Simulation summary

With WC, we obtain for spinel CdIn₂O₄ a formation enthalpy of -1.50 eV atom⁻¹.
Calculations on the (010) surface of HfTiSi2 [Pmc21] (10.2 Å film) with DFT (LDA) yield a density of states within about 0.2 eV of the Fermi energy of 0.696 states/eV per atom.